crystal; case; functional; remark; bond length averaged over the stretching bonds [angstrom]
α-cristobalite SiO2(101) with 4.9 single silanols per nm²; "band of the Hf-Cl stretch of Cl bonded to Hf (mixed with the Hf-O stretch of OH bonded to Hf and Sn; one mode per cell) at the reacting site after the step Sn-O-H* + HfCl4 → Sn-O-HfCl3* + HCl (earlier: SnCl4 binds at O-H and loses Cl as HCl, then H2O replaces the grafted group's Cl with OH, releasing HCl (three times)), 1.6 nm² cell"; DFT (PBEsol); the product may have lower forms; 2.312